{"compound": "Gd3Si5 on Si(111)", "method": "r2SCAN with HSE06 band edges", "remark": "4f levels left out", "Schottky barrier to the conduction band [eV]": 0.241, "Schottky barrier to the valence band [eV]": 0.878}
{"compound": "P42/mnm IrO2(101) on Cmce Bi2TeO6(110)", "method": "r2SCAN+rVV10 with HSE06 band edges", "remark": "this method failed a lab check: a barrier's change between two metals on one substrate", "Schottky barrier to the conduction band [eV]": 0.477, "Schottky barrier to the valence band [eV]": 2.49}
{"compound": "Fm-3m Pt(110) on R-3m TlErS2(0001)", "method": "r2SCAN+rVV10", "d_min (film–substrate) [Å]": 2.73, "interfacial dipole energy [eV]": 1.44}
{"compound": "CoAl(110)/Fe(110)", "method": "r2SCAN+rVV10", "work of separation W_sep [J m⁻²]": 5.64, "d_min (film–substrate) [Å]": 2.44, "contact potential difference Φ(CoAl) − Φ(Fe) [eV]": -0.0311}